## Cl_N in an amorphous HfO$_2$/amorphous SiO$_2$ stack between TiN(001) electrodes with 1.7 excess O per nm², in the electrode's outer plane at interface 1 (with the amorphous HfO2), at a site bonded to 5 Ti, 8.6×10¹³ per cm²
DFT-PBEsol results
remark: one site in one model
Bader charge of the Cl atom: -0.75 e